Simulation summary

In₄PAs₂Sb (space group I4̄2m, no. 121); GGA-PBE; elastic constant C44 32.46 GPa; Poisson's ratio (Hill average) 0.279; Vickers hardness (empirical estimate) 3.712 GPa; longitudinal speed of sound in a polycrystal 3.938 km/s; transverse speed of sound in a polycrystal 2.182 km/s; elastic Debye temperature 231.3 K